Simulation summary

1. metallic rhodium (No. 225), cleavage along a (111) plane doped with W at Rh sites, W coverage 4.0 atoms nm⁻² or 1 per 4 primitive 1×1 cells, no net cell charge, cleavage through a 2.19 Å interlayer gap: PBEsol on rescaled r²SCAN geometries (remark: the same calculation in r2SCAN missed its lab check; may be of another magnetic state) change in the relaxed work of separation per W atom (its segregation energy from the crystal to the new surface, negative if it embrittles) 0.54 eV, relative change in the relaxed work of separation (from the pure crystal's) 7.1 %
2. amorphous In-Ga-O with In:Ga = 1:5, Ga atom (bonded to 4 O; 3.84 Å from the defect) at an O vacancy holding one H (charge +1; as H on metal; the missing O was bonded to 1 In and 2 Ga; nearest metals Ga at 1.8 Å, In at 2.3 Å, Ga at 3.0 Å, Ga at 3.6 Å and Ga at 3.7 Å): r2SCAN (remark: such values missed their lab check; a learned potential made the glass; includes a lasting rearrangement of the glass; the sign means little, as η is near 1) quadrupole coupling C_Q of ⁷¹Ga -19.4 MHz, field-gradient asymmetry η 0.90
3. Zn on Si's site near the interface of amorphous SiO2 on amorphous InGaZnO4, 1.1 Å into the amorphous SiO2 from interface 1, at a site bonded to 4 O: HSE06 (remark: one site in one model) net spin moment (charge state 0) 0.00 μB, length of the Zn atom's shortest bond, to O (charge state 0) 1.847 Å, intrinsic atomic orbital (IAO) charge of the Zn atom (charge state 0) 1.52 e
4. polar orthorhombic (Pca21) ZrO2 with Sc on 12.5% of the cation sites and W on 6.25% of the cation sites, stress-free, one quasi-random Zr26Sc4W2O64 cell: HSE06 on r²SCAN+rVV10 geometries (remark: not checked against measurements) calculated band gap (counting any defect levels) 3.77 eV
5. reaction Ni(Me-amd)2(g) → Ni(s) + CH3NC(CH3)NCH2(g) + CH3CHNCH3(g) + HCN(g) + H2(g), Me-amd: N,N'-dimethylacetamidinate: rev-vdW-DF2 (remark: this method missed its lab check, putting depositions too far uphill) electronic reaction energy 2.37 eV, reaction free energy with each gas at 1 bar (200 °C) -0.15 eV, reaction free energy with each gas at 1 bar (300 °C) -0.59 eV, reaction free energy with each gas at 1 bar (400 °C) -1.03 eV
6. S at an O vacancy near the interface of SiO₂ with the polar faces of 4H-SiC, a-SiO₂, 0.7 Å from interface 2 with the C-terminated (000-1) face of 4H-SiC: r2SCAN (remark: one site in one model; shallow levels aren't counted) stable charge across the gap of 4H-SiC 0.00 e
7. otherwise adsorbate-free InSb(110) surface, reaction C2H5* + H* → C2H6(g) (recombinative desorption) at two bonded surface atoms (In-C2H5 and Sb-H), lateral cell area of 1.80 nm²: RPBE//r²SCAN+rVV10 (remark: not checked against measurements) reaction energy (to the separated products) -1.17 eV, reaction energy (to the adsorbed products, before desorption) -1.02 eV, desorption energy of the gaseous product -0.15 eV
8. first activated complex formed when an aqueous HF₂⁻ ion breaks the zirconium–oxygen bond of the ZrO₂ model compound Zr(OH)₃-OZr(OH)₃, 6 further explicit waters, etchant at 1 mol/L, a path on which the metal first binds the new group; at this point: Zr-F forms: B3LYP-D4/C-PCM Zr-O distance (bond to the leaving group) 2.175 Å, magnitude of the imaginary frequency 80 cm-1, Zr-F distance (forming bond) 2.668 Å, angle between the forming bond and the bond to the leaving group 81 degrees
9. clean Ru(0001), C atom (in C6H6N; bonded to H and 2 C, and to Ru of the surface; C-C 1.43 to 1.44 Å, C-surface Ru 2.49 Å; one of 2 alike) of the adsorbed product of the step aniline → NHPh* + H* (aniline dissociates at a bond to H), θ = 0.99 nm⁻²: r²SCAN ΔSCF on r²SCAN+rVV10 geometries (remark: not checked against measurements; the product may have lower forms) core-level C 1s binding-energy shift (relative to C bonded to H and 2 C in gaseous aniline, C-C 1.39 to 1.40 Å, after adding the adsorbate-free surface's work function) -0.28 eV, initial-state part of the C 1s shift (relative to C bonded to H and 2 C in gaseous aniline, C-C 1.39 to 1.40 Å, after adding the adsorbate-free surface's work function) 2.65 eV, final-state (screening) part of the C 1s shift (relative to C bonded to H and 2 C in gaseous aniline, C-C 1.39 to 1.40 Å, after adding the adsorbate-free surface's work function) -2.93 eV
10. interstitial Y in organosilicate glass (SiCOH) with CH₂ making up a quarter of the inter-silicon bridges, net charge +1, Fermi energy at midgap, cell average over ground-state sites: r²SCAN+rVV10 on r²SCAN geometries (remark: not checked against measurements; the glass is a bond-switching model) solution energy (against bulk Y) -0.69 eV, solution energy (against a free Y atom) -5.02 eV
11. the reaction MoH(Cp)* → MoH* + (Cp)* on Mo/Si-terminated tetragonal MoSi2(110): harmonic transition-state theory on rev-vdW-DF2 (remark: this method missed its lab check on barriers; the saddle has no imaginary mode on a rigid slab) log10 of the forward rate constant in s⁻¹ (200 °C) -15.2, log10 of the forward rate constant in s⁻¹ (300 °C) -10.1, log10 of the forward rate constant in s⁻¹ (400 °C) -6.5, log10 of the backward rate constant in s⁻¹ (300 °C, per site at unit coverages) 9.6
12. TS for inward diffusion of N at Al-terminated RuAl(100), 5.6 nitrogen atoms per square nanometre adsorbed (4 per cell), the most weakly bound one between its most stable site up to 2.15 Å deep and its most stable site 2.15 to 4.3 Å deep, the others staying on the surface: rev-vdW-DF2 vibrational frequency of N in the fixed host (lower of two modes across the path) 593 cm⁻¹, vibrational frequency of N in the fixed host (higher of two modes across the path) 720 cm⁻¹
13. decomposition of surface-bound CH₃CH₂OH to surface-bound CH₃CHOH and H on Mo(110) with 5.3 coadsorbed I atoms per nm², lateral cell area: 1.12 nm²: RPBE//rev-vdW-DF2 (remark: the layer rearranges into a higher form than its reference, and a lower one may exist; the barrier may be too high, as the path starts above the reactants' lowest state) reverse activation barrier from the separately adsorbed products 0.62 eV
14. In on Hf's site near the interface of amorphous HfO2 on amorphous InGaZnO4, 1.5 Å into the amorphous HfO2 from interface 1, at a site bonded to 6 O: HISS (remark: one site in one model; a metastable level in HSE06; includes a wider rearrangement of the stack; involves a charge at which the stack's own anions bond to each other; not converged with the cell's size; the same calculation in HSE06 missed its lab check) transition level above valence band of amorphous InGaZnO4 (+1/0) 3.00 eV
15. SiO₂(101) (α-cristobalite, 4.9 single silanols/nm²), band of the N-N stretch of NH2 bonded to N and Ru (mixed with the wag of NH2 bonded to N and Ru; one mode per cell) at the reacting site after the step O-Ru(EtCp)* + N2H4 → O-Ru(NHNH2)* + EtCpH (earlier: Ru(EtCp)(dmpd) binds at O-H and loses dmpd as Hdmpd; dmpd = 2,4-dimethylpentadienyl), A_cell = 1.6 nm²: rev-vdW-DF2 (remark: not checked against measurements; the product may have lower forms) infrared intensity (per cell, field normal to the surface) 0.2 km/mol
16. metallic silver (No. 225), substitutional Co on the Ag site at the 1/2⟨110⟩ edge dislocation, b = 1/2⟨110⟩, ξ ∥ ⟨112⟩, (111) glide plane, defect repeated periodically every 9.9 Å along the line: RPBE on PBEsol geometries (remark: the same calculation in r2SCAN missed its lab check) binding energy to the dislocation (positive if they attract) 0.06 eV
17. gaseous WCp2H, name: bis(cyclopentadienyl)hydridotungsten: binary-encounter-Bethe (BEB) theory on G0W0 levels//ωB97X-D3(BJ) (remark: not checked against measurements) electron-impact ionization rate coefficient (Maxwellian electrons, kT = 2 eV) 3.3e-15 m³/s, electron-impact ionization rate coefficient (Maxwellian electrons, kT = 3 eV) 1.6e-14 m³/s, electron-impact ionization rate coefficient (Maxwellian electrons, kT = 5 eV) 6.9e-14 m³/s, electron-impact ionization rate coefficient (Maxwellian electrons, kT = 10 eV) 2.8e-13 m³/s
18. bixbyite indium sesquioxide (No. 206), nearest-neighbor W_In–C_O pair, charge +1, on the In site with 6 O at 2.13 to 2.23 Å, atom: W with 1 C at 1.82 Å and 5 O at 1.94 to 2.39 Å, part of the defect: PBEsol ΔSCF on r²SCAN geometries (remark: such values missed their lab check, which had only other elements) core-level W 4f binding-energy shift (relative to W on In's site at charge +3) -2.34 eV
19. N vacancy plus H close to the interface between Al₂O₃ and the (0001) face of GaN, 1.5 Å into the GaN from its (0001) gallium-face interface with Al₂O₃ (interface 1): HISS (remark: one site in one model; the defect moves or rebonds away from this site; includes a wider rearrangement of the stack; the passivant doesn't stay bonded at the defect; its depth differs with its charge; not checked against measurements) passivation reaction energy (negative if exothermic) exchanging atoms with H2 molecules (Fermi level at mid-gap of GaN) 0.42 eV
20. HfZrO4 (Pc), Al on Zr's site next to La on Zr's site, polar orthorhombic phase, Hf and Zr in alternate (001) planes, charge -1, spin 1/2, about C1 symmetry, nucleus: La with 8 O at 2.31 to 2.90 Å, part of the defect, 4.48 Å from the atom with the most spin: DD-PBE0 on HSE06 geometries (remark: this charge is never the stable one) net spin on the atom (in its Voronoi cell) 0.017 electrons
21. HfSiO4 (I41/amd), B on Si's site next to P on Si's site, charge -1, spin 1/2, about C1 symmetry, nucleus: B with 4 O at 1.50 to 1.51 Å, part of the defect, 3.79 Å from the atom with the most spin: r²SCAN on HSE06 geometries (remark: this charge is never the stable one; in a test radical the isotropic part was over 25% off the all-electron value) isotropic ¹¹B hyperfine coupling a -0.07 MHz, axial ¹¹B hyperfine coupling b (A∥ = a + 2b) 0.29 MHz
22. Ga₂O₃ in the amorphous phase, O atom (bonded to 3 Ga; 3.69 Å from the defect) at an O vacancy (charge +2; the missing O was bonded to 2 Ga; nearest metals Ga at 2.5 Å, Ga at 2.9 Å, Ga at 3.2 Å, Ga at 3.4 Å and Ga at 3.6 Å): r2SCAN (remark: such values missed their lab check; a learned potential made the glass; includes a lasting rearrangement of the glass) quadrupole coupling C_Q of ¹⁷O 4.26 MHz, field-gradient asymmetry η 0.31
23. SiI₂CH₃* → SiICH₃* + I* on Si-terminated ZrSi₂(021) (c < a < b): optB88-vdW//rev-vdW-DF2 (remark: the same calculation in rev-vdW-DF2 missed its lab check) activation barrier from the adsorbed reactant 0.31 eV
24. 4H-SiC (P63mc), Mg on Si's site next to vanadium (V, which isn't a vacancy) on Si's site, 4H polytype, charge -1, Cs symmetry, local vibrational mode: the 4th highest of 5, mostly of atoms other than the defect's Mg, in a phonon gap: r2SCAN (remark: the structure may be metastable in r2SCAN) share of the mode's kinetic energy (on a C 2.10 Å from the defect's Mg) 0.54, share of the mode's kinetic energy (on the defect's Mg) 0.05, share of the mode's kinetic energy (on a nearby C) 0.02